Calculated properties

When Gd1 Li1 O4 Si1 (No. 62) (compare: structure) is calculated with RPBE, the Eg (RPBE) is 3.30 eV. When NiVO3 (P-1) is calculated with r²SCAN, the atomic volume is 9.7 Å³ per atom. When alpha-Fe₆Ga₅(010) is calculated with r²SCAN, the surface energy σ is 1.72 J/m². When Ir2 Zn1 Zr1 (No. 123) is calculated with HSEsol, the density is 14.90 g/cm3 and the energy relative to competing phases is 22 meV/atom. We ran r²SCAN on Hᵢ in C4 Nb3 Ti1 (No. 65) and found that its H binding energy (one added atom) is -1.38 eV, its excess volume of the cell with one added H atom over the pristine cell is 3.0 Å³ and its change in total magnetic moment of the cell on adding one H atom is 0.00 μ_B. We ran r2SCAN+rVV10 on Na1 Se2 Si1 (No. 2) and found that its atomic volume is 26.0 Å³ per atom. We ran r2SCAN for the defects, against the other code's G0W0 band edges on In7 O12 Sc1 (No. 15) and found that its p-type pinning level above the G0W0 valence band edge is 1.32 eV and its n-type doping limit below the G0W0 CBM is -1.65 eV. When a dilute Co solute in Ge1 Nb2 (No. 62) is calculated with r²SCAN, the ΔH_sol(Co on Nb site) is 1.07 eV, the heat of solution of cobalt on the niobium sublattice at the solubility limit is 1.23 eV and the Co_Nb defect relaxation volume ΔV_rel is -6.4 Å³. We ran r2SCAN+rVV10 on As2 Ba2 Ca1 (No. 14) and found that its E_form is -1.38 eV atom⁻¹. When Cu1 Nb1 Se2 (No. 186) is calculated with r2SCAN+rVV10, the total magnetic moment per atom is 0.00 μB/atom. We ran HSE06 on Al3 Co1 O6 (No. 146) and found that its B (HSE06) is 263 GPa, its shear modulus (HSE06) is 166 GPa and its HSE06 Young's modulus is 412 GPa. When Cd1 Na1 O12 P3 Tl2 (No. 15) is calculated with G0W0 from r2SCAN, the computed G₀W₀ gap is 4.18 eV.